DFT results

revPBE predicts that herzenbergite (SSn) has a vL of 2.47 km/s, a transverse sound velocity of 1.55 km/s and a θ_Debye of 161 K. Experiment gives it a longitudinal speed of sound of 3715 m/s (ultrasonic pulse echo), a transverse speed of sound of 1701 m/s, or 1.701 km/s (ultrasonic pulse echo) and a Debye temperature of 270 K (orthorhombic, 80 K). HSE06 hybrid DFT predicts that rocksalt CTi has a bulk modulus K of 277 GPa. In experiments on it, the bulk modulus is 242 GPa (rock-salt). DFT (PBE) gives YAG (Al5O12Y3) (#230) a length of lattice vector a of 12.108 Å. When it is measured, a = 12.01 Å (garnet, 298 K). PBE0 predicts that Ge2Na2Se6Zn (#140) (structure from r2SCAN with the rVV10 vdW correction) has a calculated min. direct gap of 3.08 eV.